Relaxed structures from a DFT study of these cases:
- a single Rh adatom on bare InP(110)
- a 2-atom Rh cluster on bare InP(110)
- a 3-atom Rh cluster on bare InP(110)

They can include metastable forms and reference structures, such as a clean host or a free molecule. Learned potentials proposed many of the starting structures, and made any amorphous part.

A slab (In30P30Rh, net moment 1 μB), relaxed in r2SCAN+rVV10 with the first 24 atoms held:
61
Lattice="12.4857 0 0 0 11.7716 0 0 0 27.3" pbc="T T F"
P 2.081 1.657 2.001
P 6.243 1.657 2.001
P 10.405 1.657 2.001
P 2.081 7.543 2.001
P 6.243 7.543 2.001
P 10.405 7.543 2.001
In 0 0.414 2.651
In 4.162 0.414 2.651
In 8.324 0.414 2.651
In 0 6.3 2.651
In 4.162 6.3 2.651
In 8.324 6.3 2.651
In 2.081 2.927 4.232
In 6.243 2.927 4.232
In 10.405 2.927 4.232
In 2.081 8.813 4.232
In 6.243 8.813 4.232
In 10.405 8.813 4.232
P 0 4.406 4.312
P 4.162 4.406 4.312
P 8.324 4.406 4.312
P 0 10.292 4.312
P 4.162 10.292 4.312
P 8.324 10.292 4.312
P 2.081 1.462 6.375
P 6.259 1.5 6.395
P 10.389 1.5 6.395
In 0.004 5.907 6.383
In 4.158 5.906 6.383
In 8.324 5.935 6.371
P 2.081 7.415 6.408
P 6.232 7.4 6.367
P 10.416 7.4 6.367
In 8.324 11.742 6.412
In 4.181 11.753 6.414
In 12.467 11.753 6.414
P 0.011 4.387 8.44
P 4.15 4.387 8.44
In 2.081 2.903 8.495
In 6.289 2.992 8.5
In 10.357 2.993 8.5
P 8.323 4.573 8.498
P 8.324 10.211 8.485
P 4.214 10.274 8.519
P 12.433 10.275 8.518
In 6.262 8.676 8.605
In 10.385 8.676 8.605
In 2.08 8.853 8.567
In 8.323 0.369 10.072
In 0.004 0.456 10.115
In 4.157 0.456 10.115
In 0.047 6.253 10.133
In 4.114 6.253 10.132
Rh 8.324 5.987 10.229
P 6.412 7.114 10.637
P 10.235 7.116 10.638
P 6.29 1.687 10.738
P 10.357 1.687 10.737
P 2.08 1.7 10.777
P 2.081 7.56 10.8
In 8.325 3.872 11.901

A slab (In30P30Rh, net moment 1 μB), relaxed in PBEsol with the first 24 atoms held:
61
Lattice="12.4857 0 0 0 11.7716 0 0 0 27.3" pbc="T T F"
P 2.081 1.657 2.001
P 6.243 1.657 2.001
P 10.405 1.657 2.001
P 2.081 7.543 2.001
P 6.243 7.543 2.001
P 10.405 7.543 2.001
In 0 0.414 2.651
In 4.162 0.414 2.651
In 8.324 0.414 2.651
In 0 6.3 2.651
In 4.162 6.3 2.651
In 8.324 6.3 2.651
In 2.081 2.927 4.232
In 6.243 2.927 4.232
In 10.405 2.927 4.232
In 2.081 8.813 4.232
In 6.243 8.813 4.232
In 10.405 8.813 4.232
P 0 4.406 4.312
P 4.162 4.406 4.312
P 8.324 4.406 4.312
P 0 10.292 4.312
P 4.162 10.292 4.312
P 8.324 10.292 4.312
P 2.081 1.469 6.37
P 6.258 1.501 6.386
P 10.39 1.501 6.387
In 0.004 5.914 6.375
In 4.158 5.914 6.375
In 8.324 5.947 6.355
P 2.081 7.419 6.404
P 6.231 7.404 6.362
P 10.416 7.404 6.362
In 8.324 11.75 6.403
In 4.178 11.76 6.406
In 12.469 11.76 6.406
P 0.006 4.394 8.427
P 4.156 4.394 8.427
In 2.081 2.916 8.481
In 6.293 2.995 8.483
In 10.355 2.996 8.483
P 8.324 4.588 8.481
P 8.324 10.213 8.468
P 4.216 10.278 8.504
P 12.432 10.278 8.504
In 6.261 8.681 8.595
In 10.386 8.682 8.595
In 2.081 8.862 8.556
In 8.324 0.383 10.035
In 0.006 0.482 10.071
In 4.156 0.482 10.071
In 0.042 6.279 10.094
In 4.121 6.279 10.095
Rh 8.324 5.983 10.211
P 6.434 7.108 10.615
P 10.214 7.108 10.615
P 6.296 1.699 10.723
P 10.352 1.699 10.723
P 2.081 1.717 10.757
P 2.081 7.569 10.783
In 8.324 3.8 11.769

A slab (In30P30Rh, net moment 1 μB), relaxed in rev-vdW-DF2 with the first 24 atoms held:
61
Lattice="12.4857 0 0 0 11.7716 0 0 0 27.3" pbc="T T F"
P 2.081 1.657 2.001
P 6.243 1.657 2.001
P 10.405 1.657 2.001
P 2.081 7.543 2.001
P 6.243 7.543 2.001
P 10.405 7.543 2.001
In 0 0.414 2.651
In 4.162 0.414 2.651
In 8.324 0.414 2.651
In 0 6.3 2.651
In 4.162 6.3 2.651
In 8.324 6.3 2.651
In 2.081 2.927 4.232
In 6.243 2.927 4.232
In 10.405 2.927 4.232
In 2.081 8.813 4.232
In 6.243 8.813 4.232
In 10.405 8.813 4.232
P 0 4.406 4.312
P 4.162 4.406 4.312
P 8.324 4.406 4.312
P 0 10.292 4.312
P 4.162 10.292 4.312
P 8.324 10.292 4.312
P 2.081 1.474 6.405
P 6.26 1.512 6.425
P 10.389 1.512 6.425
In 0.003 5.901 6.414
In 4.16 5.901 6.414
In 8.324 5.922 6.405
P 2.081 7.422 6.436
P 6.234 7.409 6.399
P 10.414 7.409 6.399
In 8.324 11.74 6.44
In 4.181 11.751 6.443
In 12.467 11.751 6.443
P 0.008 4.394 8.498
P 4.154 4.394 8.498
P 8.324 10.212 8.531
In 2.081 2.89 8.56
In 6.295 2.977 8.569
In 10.352 2.977 8.569
P 8.324 4.593 8.58
In 2.081 8.841 8.627
P 4.214 10.281 8.568
P 12.434 10.281 8.568
In 6.259 8.663 8.67
In 10.389 8.663 8.671
In 0.01 0.447 10.216
In 4.152 0.447 10.216
In 8.324 0.353 10.171
In 0.048 6.247 10.236
In 4.114 6.247 10.236
Rh 8.324 5.994 10.33
P 6.292 1.699 10.849
P 10.356 1.699 10.849
P 6.427 7.132 10.75
P 10.222 7.133 10.751
P 2.081 1.731 10.889
P 2.081 7.593 10.911
In 8.324 3.886 12.047

A slab (In30P30Rh3, net moment 1 μB), relaxed in r2SCAN+rVV10 with the first 24 atoms held:
63
Lattice="12.4857 0 0 0 11.7716 0 0 0 27.3" pbc="T T F"
P 2.081 1.657 2.001
P 6.243 1.657 2.001
P 10.405 1.657 2.001
P 2.081 7.543 2.001
P 6.243 7.543 2.001
P 10.405 7.543 2.001
In 0 0.414 2.651
In 4.162 0.414 2.651
In 8.324 0.414 2.651
In 0 6.3 2.651
In 4.162 6.3 2.651
In 8.324 6.3 2.651
In 2.081 2.927 4.232
In 6.243 2.927 4.232
In 10.405 2.927 4.232
In 2.081 8.813 4.232
In 6.243 8.813 4.232
In 10.405 8.813 4.232
P 0 4.406 4.312
P 4.162 4.406 4.312
P 8.324 4.406 4.312
P 0 10.292 4.312
P 4.162 10.292 4.312
P 8.324 10.292 4.312
P 6.244 1.341 6.285
P 6.242 7.374 6.33
In -0.001 0.018 6.417
P 2.099 1.532 6.429
P 10.387 1.534 6.431
In 0.001 5.866 6.409
In 4.135 5.924 6.392
In 8.349 5.923 6.394
P 2.046 7.398 6.365
P 10.439 7.395 6.363
In 4.098 11.704 6.416
In 8.389 11.703 6.417
In 6.244 2.533 8.456
P -0.001 4.354 8.491
In 6.24 8.7 8.514
P 4.149 10.192 8.477
P 8.335 10.187 8.476
P 0 10.297 8.504
In 2.158 2.963 8.6
In 10.323 2.965 8.605
P 4.066 4.718 8.623
P 8.412 4.717 8.625
In 2.052 8.724 8.568
In 10.435 8.724 8.562
Rh 6.237 4.888 9.327
In 0 0.449 10.136
In 4.088 0.259 10.163
In 8.401 0.253 10.162
In 0.008 6.187 10.232
Rh 4.084 6.276 10.26
Rh 8.386 6.269 10.266
P 6.235 6.93 10.404
P 2.156 7.313 10.687
P 10.324 7.287 10.662
P 6.246 1.409 10.792
P 10.37 1.647 10.834
P 2.117 1.651 10.833
In 4.607 4.152 11.838
In 7.792 4.152 11.843

A slab (In30P30Rh3, net moment 1 μB), relaxed in PBEsol with the first 24 atoms held:
63
Lattice="12.4857 0 0 0 11.7716 0 0 0 27.3" pbc="T T F"
P 2.081 1.657 2.001
P 6.243 1.657 2.001
P 10.405 1.657 2.001
P 2.081 7.543 2.001
P 6.243 7.543 2.001
P 10.405 7.543 2.001
In 0 0.414 2.651
In 4.162 0.414 2.651
In 8.324 0.414 2.651
In 0 6.3 2.651
In 4.162 6.3 2.651
In 8.324 6.3 2.651
In 2.081 2.927 4.232
In 6.243 2.927 4.232
In 10.405 2.927 4.232
In 2.081 8.813 4.232
In 6.243 8.813 4.232
In 10.405 8.813 4.232
P 0 4.406 4.312
P 4.162 4.406 4.312
P 8.324 4.406 4.312
P 0 10.292 4.312
P 4.162 10.292 4.312
P 8.324 10.292 4.312
P 6.244 1.319 6.256
P 6.243 7.381 6.33
In 0 0.018 6.414
P 2.098 1.527 6.419
P 10.389 1.529 6.42
In 0 5.875 6.399
In 4.134 5.94 6.376
In 8.351 5.939 6.377
P 2.044 7.406 6.363
P 10.442 7.405 6.363
In 4.093 11.7 6.413
In 8.394 11.699 6.414
In 6.244 2.53 8.403
P -0.001 4.35 8.468
In 6.243 8.687 8.528
P 4.154 10.187 8.473
P 8.333 10.187 8.473
P 0.002 10.307 8.508
In 2.163 2.967 8.574
In 10.319 2.969 8.578
P 4.069 4.721 8.594
P 8.412 4.722 8.596
In 2.051 8.728 8.567
In 10.438 8.732 8.562
Rh 6.239 4.877 9.303
In 4.083 0.283 10.123
In 8.405 0.283 10.123
In 0 0.49 10.111
In 0.004 6.191 10.198
Rh 4.093 6.242 10.256
Rh 8.382 6.24 10.259
P 6.237 6.901 10.407
P 10.307 7.265 10.638
P 2.174 7.279 10.655
P 6.244 1.45 10.762
P 2.128 1.684 10.821
P 10.361 1.683 10.823
In 4.617 4.043 11.743
In 7.814 4.055 11.755

A slab (In30P30Rh3, net moment 1 μB), relaxed in rev-vdW-DF2 with the first 24 atoms held:
63
Lattice="12.4857 0 0 0 11.7716 0 0 0 27.3" pbc="T T F"
P 2.081 1.657 2.001
P 6.243 1.657 2.001
P 10.405 1.657 2.001
P 2.081 7.543 2.001
P 6.243 7.543 2.001
P 10.405 7.543 2.001
In 0 0.414 2.651
In 4.162 0.414 2.651
In 8.324 0.414 2.651
In 0 6.3 2.651
In 4.162 6.3 2.651
In 8.324 6.3 2.651
In 2.081 2.927 4.232
In 6.243 2.927 4.232
In 10.405 2.927 4.232
In 2.081 8.813 4.232
In 6.243 8.813 4.232
In 10.405 8.813 4.232
P 0 4.406 4.312
P 4.162 4.406 4.312
P 8.324 4.406 4.312
P 0 10.292 4.312
P 4.162 10.292 4.312
P 8.324 10.292 4.312
P 6.244 1.345 6.308
In -0.001 0.02 6.447
In 0 5.86 6.44
In 4.137 5.912 6.428
In 8.349 5.911 6.43
P 2.047 7.406 6.396
P 6.243 7.379 6.36
P 10.439 7.405 6.395
In 4.095 11.698 6.447
In 8.393 11.698 6.447
P 2.1 1.546 6.457
P 10.386 1.548 6.46
In 6.244 2.52 8.507
P 0 4.359 8.549
P 4.15 10.196 8.528
P 8.337 10.195 8.528
In 2.05 8.711 8.631
In 6.243 8.682 8.579
In 10.439 8.714 8.627
P 0.002 10.309 8.555
In 2.165 2.954 8.667
In 10.319 2.955 8.672
P 4.066 4.738 8.701
P 8.417 4.74 8.704
Rh 6.239 4.87 9.445
In 0.001 0.446 10.239
In 4.091 0.243 10.266
In 8.4 0.242 10.266
In 0.003 6.183 10.341
Rh 4.074 6.278 10.367
Rh 8.399 6.277 10.373
P 6.236 6.929 10.515
P 2.162 7.347 10.804
P 10.319 7.336 10.79
P 6.246 1.44 10.896
P 2.124 1.675 10.948
P 10.365 1.673 10.95
In 4.539 4.111 11.968
In 7.878 4.115 11.976
